DFT results

| Compound | Case | Theory | Remark | Result |
|---|---|---|---|---|
| atomic N adsorbed on bare α-MoO3(010) | surface coverage 0.77 /nm² | HSE06-D3//r2SCAN+rVV10 | not checked against measurements; at best metastable, as a reacted form is lower in r2SCAN+rVV10; a bond of the surface opens | adsorption energy (negative if bound) -2.16 eV; adsorption energy (against half a free N2 molecule) 2.74 eV |
| HBr adsorbed on chlorinated monoclinic HfO2(-111), with 2.3 terminal Cl and 6.9 bridging Cl per nm² | coverage 0.76 per nm², intact | HSE06-D3//r2SCAN+rVV10 | not checked against measurements | adsorption energy (negative if bound) -0.35 eV |
| ZrCl4 adsorbed on the fluorinated α-Al2O3(0001) surface with a bridging F density of 15.3 nm⁻² | adsorbed without dissociation, 0.73/nm² | r2SCAN+rVV10 | not checked against measurements | adsorption energy (negative if bound) -0.36 eV |
| HF on Si(110) terminated by one H atom per surface Si atom | adsorbed without dissociation, 0.80/nm² | r2SCAN+rVV10 | not checked against measurements | adsorption energy (negative if bound) -0.15 eV |
| WBr5 adsorbate on W(110) | - | optB88-vdW//rev-vdW-DF2 | the same calculation in rev-vdW-DF2 missed its lab check; some starts fell apart, so it may be short-lived | adsorption energy (negative if bound) -5.93 eV; formation energy (against W(s), HBr(g) and H2(g)) -7.24 eV |
| HN(CH3)2 adsorbed on Mo(110) | - | r2SCAN+rVV10//rev-vdW-DF2 | the same calculation in rev-vdW-DF2 missed its lab check | adsorption energy (negative if bound) -1.44 eV; formation energy (against CH4(g), NH3(g) and H2(g)) 0.67 eV |
| CH2CHCHCH2 adsorbate on Ru(10-11) | - | rev-vdW-DF2 | this method missed its lab check | adsorption energy (negative if bound) -2.75 eV; formation energy (against CH4(g) and H2(g)) 2.02 eV |
| CH3OH adsorbed on Rh(111) precovered with 9.9 CO per nm² | 1.01 nm² cell | RPBE//rev-vdW-DF2 | the same calculation in rev-vdW-DF2 missed its lab check on clean surfaces | adsorption energy (negative if bound) 0.44 eV; change in adsorption energy from the clean surface (positive if weaker) 0.47 eV |
| HF adsorbed on Si-CH3-terminated a-SiO2 (4.1 Si-CH3 nm⁻²) | adsorbed without dissociation, 0.69/nm² | RPBE-D3//r2SCAN+rVV10 | not checked against measurements; one small patch, and a learned potential made the glass | adsorption energy (negative if bound) -0.34 eV |
| nitrogen atom adsorbed on an amorphous InGaZnO4 film surface with 6.9 × 10¹⁴ OH/cm² | surface coverage 0.86 /nm² | r2SCAN+rVV10 | not checked against measurements; one small patch, and a learned potential made the glass; the surface is metastable, as it has a lower form; a bond of the surface opens | adsorption energy (negative if bound) -1.76 eV; adsorption energy (against half a free N2 molecule) 3.04 eV |
| TaCl5 adsorbed on Si0.5Ge0.5(100)-(2×1), with one H on each dimer atom | coverage 0.82 per nm², intact | r2SCAN+rVV10 | not checked against measurements; one random arrangement of the alloy | adsorption energy (negative if bound) -0.81 eV |
| SiCl3I adsorbed on Si-terminated PtSi(011) (axes b < a < c) | - | RPBE//rev-vdW-DF2 | the same calculation in rev-vdW-DF2 missed its lab check | adsorption energy (negative if bound) 0.27 eV; formation energy (against HCl(g), SiH4(g), HI(g) and H2(g)) -2.34 eV |
| Hf(NEtMe)4 adsorbed on bare AlN(10-10) | adsorbed without dissociation, 0.59/nm² | rev-vdW-DF2//r2SCAN+rVV10 | not checked against measurements; partly dissociated, with a bond stretched by over 18%; at best metastable, as a reacted form is lower in r2SCAN+rVV10 | adsorption energy (negative if bound) -4.85 eV |
| C2H4/Ge(100)-p(2×2), clean surface with buckled dimers | adsorbed without dissociation, 0.78/nm² | rev-vdW-DF2//r2SCAN+rVV10 | the same calculation in r2SCAN+rVV10 missed its lab check | adsorption energy (negative if bound) -1.04 eV |
| HI/ScSi(010) (Sc/Si-terminated, axis convention c < a < b) | - | rev-vdW-DF2 | this method missed its lab check | adsorption energy (negative if bound) -0.70 eV |
| F adsorbed on the clean m-ZrO2(001) surface | surface coverage 0.93 /nm² | r2SCAN+rVV10 | not checked against measurements; the surface is metastable, as it has a lower form; a bond of the surface opens | adsorption energy (negative if bound) -3.74 eV; adsorption energy (against half a free F2 molecule) -2.88 eV |